ordered In₀.₂₅Al₀.₇₅As in P4̄3m, phosphorus interstitial defect (Pᵢ), atomically ordered alloy
functional: DFT-r2SCAN
distance from the P atom to its nearest neighbour, Al (charge +1): 2.25 Å
distance from the P atom to its nearest neighbour, Al (charge -1): 2.26 Å